## cinnabar CdTe, arsenic replacing tellurium, site fraction 1/12
PET-OMat-S (machine-learned potential) results
energy of substitution: 1.03 eV

## SrS2 (space group #140), phosphorus replacing sulfur, site fraction 1/16
DFT (r2SCAN) results
energy of substitution: 1.80 eV

## CdS (space group R3m), In substituting for Cd, under -0.75% of biaxial strain in the (111) plane, 1 in 16
MACE-MPA-0 (machine-learned potential) results
energy of substitution: 0.34 eV

## Mg2Zn5O7 (space group #160), yttrium replacing magnesium (site 2 of 2), site fraction 1/6
PET-OMAD-S (machine-learned potential) results
energy of substitution: -0.77 eV

## Cd3GeS4 (space group #160), gallium replacing germanium, site fraction 1/4
DFT-PBEsol results
energy of substitution: -0.26 eV

## ordered WS1.5Se0.5 (space group #156), nitrogen replacing sulfur (site 3 of 3), site fraction 1/12
PBE+D3(BJ) results
energy of substitution: 1.73 eV

## Y2Sc3GaN6 (space group P3m1), Sr substituting for Y (site 2 of 2), 1 in 8
DFT (r2SCAN) results
remark: doubtful: it includes the strain energy of another functional's geometry
energy of substitution: 4.19 eV

## alpha-quartz GeO2 (space group #152), indium replacing germanium, site fraction 1/9
DFT-PBEsol results
energy of substitution: 3.48 eV